Simulation summary

amorphous In-Ga-Zn oxide (In:Ga:Zn = 1:1:2), Ga atom (bonded to 4 O at 1.81 to 1.87 Å), defect-free, quenched sample 4
functional: LAK on r2SCAN geometries
remark: such values missed their lab check; a learned potential made the glass
quadrupole coupling C_Q of ⁷¹Ga: -9.6 MHz

amorphous InGaZnO4 of low density (5.24 g/cm³), Ga atom (bonded to 4 O at 1.78 to 1.93 Å), defect-free, quenched sample 8
functional: DFT-r2SCAN
remark: such values missed their lab check; a learned potential made the glass
quadrupole coupling C_Q of ⁷¹Ga: -31.5 MHz
field-gradient asymmetry η: 0.48

a-InGaZnO (In:Ga:Zn = 2:1:1), Ga atom (bonded to 4 O; 3.22 Å from the defect) at an O vacancy holding one H (charge -1; as H on metal; the missing O was bonded to 2 Ga and 1 Zn; nearest metals Ga at 1.7 Å, Ga at 1.9 Å, Zn at 2.4 Å, Ga at 2.6 Å and Ga at 3.7 Å)
functional: DFT-r2SCAN
remark: such values missed their lab check; a learned potential made the glass; the structure isn't a minimum in HSE06; metals trap two of the electrons, and in HSE06 such forms are almost never as stable as charge +1
quadrupole coupling C_Q of ⁷¹Ga: -17.5 MHz
field-gradient asymmetry η: 0.69

a-InGaZnO (In:Ga:Zn = 1:3:2), Ga atom (bonded to 4 O; 3.94 Å from the defect) at interstitial H (charge -1; as a hydroxyl; nearest metals Zn at 2.2 Å, Ga at 2.5 Å, Ga at 2.7 Å, In at 2.8 Å and Ga at 3.0 Å)
functional: LAK on r2SCAN geometries
remark: such values missed their lab check; a learned potential made the glass; it may ionize in a larger cell; metals trap two of the electrons, and in HSE06 such forms are almost never as stable as charge +1; includes a lasting rearrangement of the glass
quadrupole coupling C_Q of ⁷¹Ga: -12.2 MHz

a-InGaZnO (In:Ga:Zn = 1:2:1), Ga atom (bonded to 4 O at 1.80 to 1.87 Å), defect-free, quenched sample 4
functional: DFT-r2SCAN
remark: such values missed their lab check; a learned potential made the glass
quadrupole coupling C_Q of ⁷¹Ga: 11.6 MHz
field-gradient asymmetry η: 0.68

amorphous Ga-Zn mixed oxide with a molar Ga-to-Zn ratio of 1:1, Ga atom (bonded to 4 O; 3.08 Å from the defect) at interstitial H (charge +1; as a hydroxyl; nearest metals Ga at 2.4 Å, Ga at 2.6 Å, Zn at 2.6 Å, Zn at 2.6 Å and Zn at 2.6 Å)
functional: HSE06 on r2SCAN geometries
remark: such values missed their lab check; a learned potential made the glass; includes a lasting rearrangement of the glass
quadrupole coupling C_Q of ⁷¹Ga: 10.4 MHz

a-InGaZnO (In:Ga:Zn = 1:3:6), Ga atom (bonded to 4 O; 3.33 Å from the defect) at interstitial H (charge -1; as H on metal; nearest metals Zn at 1.6 Å, Zn at 1.6 Å, In at 2.7 Å, Zn at 3.1 Å and Zn at 3.2 Å)
functional: LAK on r2SCAN geometries
remark: such values missed their lab check; a learned potential made the glass; usually not the lowest form at this charge; includes a lasting rearrangement of the glass
quadrupole coupling C_Q of ⁷¹Ga: -22.2 MHz

a-InGaZnO (In:Ga:Zn = 4:2:3), Ga atom (bonded to 4 O; 3.58 Å from the defect) at interstitial H (charge -1; as a hydroxyl; nearest metals Zn at 2.3 Å, Zn at 2.3 Å, Zn at 2.5 Å, In at 2.7 Å and In at 3.1 Å)
functional: LAK on r2SCAN geometries
remark: such values missed their lab check; a learned potential made the glass; it may ionize in a larger cell; metals trap two of the electrons, and in HSE06 such forms are almost never as stable as charge +1; the sign means little, as η is near 1
quadrupole coupling C_Q of ⁷¹Ga: 15.3 MHz

a-InGaZnO (In:Ga:Zn = 2:3:1), Ga atom (bonded to 4 O; 2.81 Å from the defect) at an O vacancy holding one H (charge -1; as H on metal; the missing O was bonded to 1 In and 2 Ga; nearest metals Ga at 1.8 Å, Ga at 1.8 Å, In at 2.1 Å, Ga at 3.6 Å and Ga at 3.6 Å)
functional: HSE06 on r2SCAN geometries
remark: such values missed their lab check; a learned potential made the glass; it may ionize in a larger cell; metals trap two of the electrons, and in HSE06 such forms are almost never as stable as charge +1
quadrupole coupling C_Q of ⁷¹Ga: 13.2 MHz

amorphous In-Ga mixed oxide with a molar In-to-Ga ratio of 1:2, Ga atom (bonded to 4 O; 3.72 Å from the defect) at an O vacancy (charge 0; the missing O was bonded to 1 In and 2 Ga; nearest metals Ga at 1.4 Å, Ga at 2.0 Å, In at 2.1 Å, Ga at 3.4 Å and Ga at 3.4 Å)
functional: DFT-r2SCAN
remark: such values missed their lab check; a learned potential made the glass; the sign means little, as η is near 1
quadrupole coupling C_Q of ⁷¹Ga: 14.7 MHz
field-gradient asymmetry η: 0.93

amorphous Ga-Zn mixed oxide with a molar Ga-to-Zn ratio of 1:2, Ga atom (with a share of the trapped electrons; neighbours O at 1.89, 1.94 and 1.97 Å; nearest metal Zn at 2.36 Å; 2.51 Å from the defect) at interstitial H (charge -1; as a hydroxyl; nearest metals Ga at 2.3 Å, Ga at 2.5 Å, Ga at 2.6 Å, Zn at 3.1 Å and Zn at 3.1 Å)
functional: DFT-r2SCAN
remark: such values missed their lab check; a learned potential made the glass; metals trap two of the electrons, and in HSE06 such forms are almost never as stable as charge +1
quadrupole coupling C_Q of ⁷¹Ga: -25.2 MHz
field-gradient asymmetry η: 0.33

a-InGaZnO (In:Ga:Zn = 4:1:1), Ga atom (bonded to 4 O; 3.66 Å from the defect) at an O vacancy holding two H (charge +2; as one H on metal and a hydroxyl; the missing O was bonded to 2 In, 1 Ga and 1 Zn; nearest metals In at 1.6 Å, Ga at 2.4 Å, In at 2.5 Å, Zn at 2.8 Å and In at 3.7 Å)
functional: HSE06 on r2SCAN geometries
remark: such values missed their lab check; a learned potential made the glass; the sign means little, as η is near 1
quadrupole coupling C_Q of ⁷¹Ga: 11.2 MHz

amorphous In-Ga mixed oxide with a molar In-to-Ga ratio of 1:5, Ga atom (bonded to 5 O at 1.88 to 2.02 Å) (the higher in coupling of 2 such), defect-free, quenched sample 2
functional: LAK on r2SCAN geometries
remark: such values missed their lab check; a learned potential made the glass
quadrupole coupling C_Q of ⁷¹Ga: 22.4 MHz

amorphous Ga-Zn oxide (Ga:Zn = 5:1), Ga atom (bonded to 5 O; 3.53 Å from the defect) at an O vacancy (charge 0; the missing O was bonded to 3 Ga; nearest metals Ga at 1.5 Å, Ga at 1.9 Å, Ga at 2.5 Å, Ga at 3.1 Å and Ga at 3.5 Å)
functional: LAK on r2SCAN geometries
remark: such values missed their lab check; a learned potential made the glass; the sign means little, as η is near 1
quadrupole coupling C_Q of ⁷¹Ga: 9.1 MHz

amorphous In-Ga-Zn oxide (In:Ga:Zn = 1:4:1), Ga atom (bonded to 5 O at 1.84 to 2.04 Å), defect-free, quenched sample 1
functional: r2SCAN with semicore states
remark: such values missed their lab check; a learned potential made the glass
quadrupole coupling C_Q of ⁷¹Ga: 26.0 MHz

a-InGaZnO (In:Ga:Zn = 2:1:2), Ga atom (bonded to 4 O; to 5 O without the defect; 2.36 Å from the defect) at an O vacancy (charge +2; the missing O was bonded to 2 In, 1 Ga and 1 Zn; nearest metals Zn at 2.0 Å, Ga at 2.4 Å, In at 2.4 Å, In at 2.4 Å and Zn at 3.2 Å)
functional: LAK on r2SCAN geometries
remark: such values missed their lab check; a learned potential made the glass; includes a lasting rearrangement of the glass
quadrupole coupling C_Q of ⁷¹Ga: 22.3 MHz

a-InGaZnO (In:Ga:Zn = 2:2:1), Ga atom (bonded to 4 O; to 5 O without the defect; 3.79 Å from the defect) at interstitial H (charge -1; as H on metal; nearest metals Ga at 1.8 Å, In at 1.9 Å, Ga at 2.8 Å, In at 3.1 Å and In at 3.3 Å)
functional: DFT-r2SCAN
remark: such values missed their lab check; a learned potential made the glass; usually not the lowest form at this charge
quadrupole coupling C_Q of ⁷¹Ga: 20.2 MHz
field-gradient asymmetry η: 0.81

a-InGaZnO (In:Ga:Zn = 3:2:1), Ga atom (bonded to 5 O at 1.85 to 1.98 Å), defect-free, quenched sample 1
functional: HSE06 on r2SCAN geometries
remark: such values missed their lab check; a learned potential made the glass
quadrupole coupling C_Q of ⁷¹Ga: -10.6 MHz

amorphous In-Ga mixed oxide with a molar In-to-Ga ratio of 3:1, Ga atom (bonded to 5 O; 3.51 Å from the defect) at interstitial H (charge -1; as a hydroxyl; nearest metals In at 2.6 Å, Ga at 2.6 Å, In at 2.8 Å, In at 2.8 Å and In at 3.1 Å)
functional: DFT-r2SCAN
remark: such values missed their lab check; a learned potential made the glass; it may ionize in a larger cell; metals trap two of the electrons, and in HSE06 such forms are almost never as stable as charge +1; includes a lasting rearrangement of the glass
quadrupole coupling C_Q of ⁷¹Ga: 7.8 MHz
field-gradient asymmetry η: 0.23

amorphous In-Ga oxide (In:Ga = 1:1), Ga atom (bonded to 4 O; 3.70 Å from the defect) at an O vacancy (charge 0; the missing O was bonded to 3 In and 1 Ga; nearest metals Ga at 1.8 Å, In at 1.8 Å, In at 2.2 Å, In at 2.5 Å and Ga at 3.3 Å)
functional: HSE06 on r2SCAN geometries
remark: such values missed their lab check; a learned potential made the glass
quadrupole coupling C_Q of ⁷¹Ga: 19.7 MHz

amorphous Ga-Zn oxide (Ga:Zn = 2:1), Ga atom (bonded to 4 O at 1.81 to 1.92 Å), defect-free, quenched sample 2
functional: DFT-r2SCAN
remark: such values missed their lab check; a learned potential made the glass
quadrupole coupling C_Q of ⁷¹Ga: 11.4 MHz
field-gradient asymmetry η: 0.76

amorphous In-Ga mixed oxide with a molar In-to-Ga ratio of 2:1, Ga atom (bonded to 4 O at 1.83 to 1.86 Å), defect-free, quenched sample 1
functional: HSE06 on r2SCAN geometries
remark: such values missed their lab check; a learned potential made the glass
quadrupole coupling C_Q of ⁷¹Ga: 26.7 MHz

Ga2O3 in the amorphous phase, Ga atom (neighbours O at 1.85, 1.91 and 1.94 Å; H at 1.58 Å; nearest metal Ga at 2.69 Å; 1.58 Å from the defect) at interstitial H (charge -1; as H on metal; nearest metals Ga at 1.6 Å, Ga at 2.1 Å, Ga at 2.8 Å, Ga at 2.8 Å and Ga at 3.5 Å)
functional: DFT-r2SCAN
remark: such values missed their lab check; a learned potential made the glass; usually not the lowest form at this charge
quadrupole coupling C_Q of ⁷¹Ga: -21.6 MHz
field-gradient asymmetry η: 0.31

a-InGaZnO (In:Ga:Zn = 5:1:3), Ga atom (bonded to 5 O; 2.71 Å from the defect) at interstitial H (charge -1; as a hydroxyl; nearest metals In at 2.4 Å, In at 2.6 Å, In at 2.6 Å, Ga at 2.7 Å and In at 3.0 Å)
functional: LAK on r2SCAN geometries
remark: such values missed their lab check; a learned potential made the glass; the structure isn't a minimum in HSE06; it may ionize in a larger cell; metals trap two of the electrons, and in HSE06 such forms are almost never as stable as charge +1
quadrupole coupling C_Q of ⁷¹Ga: -20.0 MHz

amorphous In-Ga-Zn oxide (In:Ga:Zn = 1:1:4), Ga atom (bonded to 4 O at 1.79 to 1.91 Å), defect-free, quenched sample 4
functional: HSE06 on r2SCAN geometries
remark: such values missed their lab check; a learned potential made the glass
quadrupole coupling C_Q of ⁷¹Ga: 19.6 MHz

a-InGaZnO (In:Ga:Zn = 5:1:6), Ga atom (bonded to 4 O at 1.81 to 1.87 Å), defect-free, quenched sample 1
functional: HSE06 on r2SCAN geometries
remark: such values missed their lab check; a learned potential made the glass; the sign means little, as η is near 1
quadrupole coupling C_Q of ⁷¹Ga: -13.1 MHz